DFT results

compound; case; theory; remark; effective CN of O; average bond length lav of O [angstrom]
Pca2₁ Hf0.5Zr0.5O2 with 6.25% Sc on cation sites, compensated by vacancies on 1.56% of O sites; (111) film, in-plane biaxial strain -3%, a single quasi-random Hf15Zr15Sc2O63 configuration; r²SCAN+rVV10; -; 3.4; 2.113
t-phase HfO2 (space group P42/nmc) with 12.5 cation% In and 12.5 cation% Ta; zero external stress, random alloy modelled by one Hf24In4Ta4O64 SQS; r²SCAN+rVV10; the tetragonal cell is distorted, and is tetragonal only on average; 3.1; 2.111
t-phase HfO2 (space group P42/nmc) with 6.25 cation% Y and 6.25 cation% Ta; zero external stress, random alloy modelled by one Hf28Y2Ta2O64 SQS; r²SCAN+rVV10; the tetragonal cell is distorted, and is tetragonal only on average; 3.2; 2.129
polar orthorhombic (Pca21) Hf0.5Zr0.5O2 with Ge on 6.25% of the cation sites; (111) film, in-plane biaxial strain -2%, a single quasi-random Hf15Zr15Ge2O64 configuration; r²SCAN+rVV10; -; 3.2; 2.097
HfO2 in the antipolar Pbca structure, dual-substituted on the cation sublattice with 3.12% In and 3.12% Nb; zero external stress, random alloy modelled by one Hf30InNbO64 SQS; r²SCAN+rVV10; -; 3.4; 2.130
monoclinic (P21/c) Hf0.5Zr0.5O2 with Ga on 6.25% of the cation sites and compensating vacancies on 1.56% of the O sites; clamped to the polar phase's (001) plane at +1% biaxial strain, in its own lowest orientation, one quasi-random Hf15Zr15Ga2O63 cell; r²SCAN+rVV10; -; 3.4; 2.113
charge-compensated La-doped tetragonal Hf0.5Zr0.5O2 (P42/nmc) with La on 6.25% of cation sites and vacancies on 1.56% of O sites; in-plane cell vectors of the polar phase's (111) plane scaled by -1% biaxial strain, own orientation of lowest energy, one special quasi-random Hf15Zr15La2O63 cell; r²SCAN+rVV10; the tetragonal cell is distorted, and is tetragonal only on average; 3.3; 2.145
t-phase ZrO2 (space group P42/nmc) with 6.25 cation% Ca and 6.25 cation% W; zero external stress, random alloy modelled by one Zr28Ca2W2O64 SQS; r²SCAN+rVV10; -; 3.1; 2.117
Pca2₁ Hf0.5Zr0.5O2 with 6.25% Er on cation sites, compensated by vacancies on 1.56% of O sites; (111) film, in-plane biaxial strain +2%, a single quasi-random Hf15Zr15Er2O63 configuration; r²SCAN+rVV10; -; 3.3; 2.150
polar o-HfO2 co-doped on the cation sublattice with La (6.25%) and Mo (3.12%); zero external stress, random alloy modelled by one Hf29La2MoO64 SQS; r²SCAN+rVV10; -; 3.3; 2.126
Y-doped monoclinic Hf0.25Zr0.75O2 (P21/c) with Y on 12.5% of cation sites and charge-compensating vacancies on 3.12% of O sites; zero external stress, random alloy modelled by one Zr21Hf7Y4O62 SQS; r²SCAN+rVV10; -; 3.4; 2.144
polar o-ZrO2 co-doped on the cation sublattice with La (6.25%) and Nb (6.25%); (001) film, in-plane biaxial strain -2%, a single quasi-random Zr28La2Nb2O64 configuration; r²SCAN+rVV10; -; 3.3; 2.129
Si-doped tetragonal Hf0.5Zr0.5O2 (P42/nmc) with 6.25% of the cation sites substituted; in-plane cell vectors of the polar phase's (001) plane scaled by +1% biaxial strain, own orientation of lowest energy, one special quasi-random Hf15Zr15Si2O64 cell; r²SCAN+rVV10; the tetragonal cell is distorted, and is tetragonal only on average; 2.9; 2.070
polar orthorhombic (Pca21) Hf0.5Zr0.5O2 with Sr on 3.12% of the cation sites and compensating vacancies on 1.56% of the O sites; (001) film at +3% biaxial strain, one quasi-random Zr16Hf15SrO63 cell; r²SCAN+rVV10; -; 3.2; 2.148